DFT results

Task: estimate the DD-PBE0+SOC result for PbTiO3 in P21/m (+3% biaxial strain in the (100) plane).
Answer: computed Eg 4.3 eV

Q: What does HSE06 give for Ru₄NiPt₃P₄ in P4̄3m?
A: The computed Eg is 0.0 eV.

Q: What does LDA give for ordered Ga₀.₇₅Al₀.₂₅N in Amm2?
A: The computed Eg is 2.4 eV.
Experimentally, Ga0.75Al0.25N (alloy) has an optical gap of 4.2 eV (film, nanostructure, 10 K, approximate absorption edge, waveguide layer in GaN quantum dot heterostructure, photoluminescence excitation).

Task: estimate the M08-SO result for HfZrPtS₆ in P3m1 ((0001) biaxial strain, ε∥ = +2.25%, ε⊥ = 0).
Answer: computed Eg 3.7 eV

Task: estimate the HSE06 result for SrAl2Te4 in P4/nbm (-2% biaxial strain in the (110) plane).
Answer: computed Eg 2.0 eV

Q: What does HSE06 give for MgTiO3 in Cmcm?
A: The computed Eg is 3.6 eV.
In experiments on MgTiO3 (R-3), the band gap is 3.7 eV (298 K).

Q: What does r2SCAN+SOC give for TaMo₂N₃ in R32?
A: The computed Eg is 0.0 eV.

Task: estimate the HSEsol+SOC result for AuCd-type MoIr (under biaxial strain of +1% in the (001) plane).
Answer: computed Eg 0.0 eV
When unstrained MoIr (Pmma) is measured, the band gap is 0 eV (a metal, no gap).

Task: estimate the RS-DDH+SOC result for RbK₂TlBr₄ in P2/m (under biaxial strain of +1.2% in the (001) plane).
Answer: computed Eg 5.7 eV

Q: What does LDA give for K6OTe2 in Fm-3m?
A: The computed Eg is 1.2 eV.

Q: What does r2SCAN give for ScZrTi₂Sb₂ in I4mm?
A: The computed Eg is 0.0 eV.

Q: What does PBEsol+D3(BJ) give for ordered Sr₂Mg₀.₅Zn₀.₅AlIn₂ in P1?
A: The computed Eg is 0.0 eV.